1. orthorhombic NbSnTa14 [Cmmm]: r²SCAN ΔE_f -0.02 eV atom⁻¹
2. rhombohedral Ca4O12Pt3Ti [R-3]: r²SCAN ΔE_f -2.12 eV atom⁻¹
3. hexagonal CsN9W6 [P-62m]: r²SCAN ΔE_f -0.45 eV atom⁻¹
4. hexagonal As7NaNi3Zr6 [P-6m2]: r²SCAN ΔE_f -1.06 eV atom⁻¹
5. LaMn2AuTe2O12 [P-1]: r2SCAN+U ΔE_f -1.68 eV atom⁻¹
6. monoclinic Ag6AuBi5Cl36Cs12 [C2/m]: HSE06 ΔE_f -1.40 eV atom⁻¹
7. tetragonal MgSnY [I4/mmm]: r²SCAN ΔE_f -0.68 eV atom⁻¹
8. cubic FeIr2Li [Fm-3m]: r²SCAN ΔE_f -0.17 eV atom⁻¹
9. LuAG garnet: HSE06 ΔE_f -3.39 eV atom⁻¹
10. monoclinic Ga2S5Zn2 [C2]: r²SCAN ΔE_f -0.87 eV atom⁻¹
11. Hg3Ga2S6 [Fdd2], no spin: r²SCAN ΔE_f -0.49 eV atom⁻¹
12. CuBe2AlTe4 [Pmn21]: r2SCAN+rVV10 ΔE_f -0.41 eV atom⁻¹
13. Al2WO6 [P42/mnm]: HSEsol ΔE_f -2.76 eV atom⁻¹
14. orthorhombic NbNi2Ta3 [Fmm2]: r²SCAN ΔE_f -0.23 eV atom⁻¹
15. cubic NaO3Ru [Pn-3]: r²SCAN ΔE_f -1.36 eV atom⁻¹
16. rhombohedral PoSb4Te2 [R-3m]: r2SCAN+D4 ΔE_f 0.00 eV atom⁻¹
17. hexagonal InLiN [P63/mmc]: r²SCAN ΔE_f -0.36 eV atom⁻¹
18. monoclinic Cu21S40Se4W11 [C2]: r²SCAN ΔE_f -0.52 eV atom⁻¹
19. triclinic BCuGdGe24P5Si32 [P1]: r²SCAN ΔE_f 0.03 eV atom⁻¹
20. tetragonal Ba2Ca2CsH5S4Sr2 [I4/mmm]: r²SCAN ΔE_f -1.48 eV atom⁻¹
21. hexagonal Au2C3V4 [P-6m2]: r²SCAN ΔE_f -0.47 eV atom⁻¹
22. pyrochlore terbium pyrogermanate: r2SCAN+rVV10 ΔE_f -2.93 eV atom⁻¹
23. rhombohedral C2TiW [R-3m]: r²SCAN ΔE_f -0.54 eV atom⁻¹
24. MnScHf3N5 [P3m1]: r²SCAN ΔE_f -1.74 eV atom⁻¹
25. rhombohedral Mg7Mo12O32Rb2 [R-3m]: r²SCAN ΔE_f -2.35 eV atom⁻¹
26. CsPrMgTe3 [Cmcm]: r2SCAN+rVV10 ΔE_f -1.47 eV atom⁻¹
27. Ni6Pt10B [I4/mmm]: r²SCAN ΔE_f -0.08 eV atom⁻¹
28. hexagonal Hg2Mg [P63/mmc]: r2SCAN+rVV10 ΔE_f -0.11 eV atom⁻¹ [experimental value: Hg2Mg (I4/mmm): formation enthalpy = -60.5 kJ/mol (298 K, Knudsen effusion mass spectrometry)]
29. monoclinic BiO2Tl [C2/c]: r²SCAN ΔE_f -1.05 eV atom⁻¹
30. orthorhombic GeLaLiS3 [Pnma]: r2SCAN+rVV10 ΔE_f -1.51 eV atom⁻¹
31. tetragonal Ge2Pd2Th [I4/mmm]: r²SCAN ΔE_f -0.84 eV atom⁻¹
32. orthorhombic K2PPt8 [Amm2]: PBEsol ΔE_f -0.19 eV atom⁻¹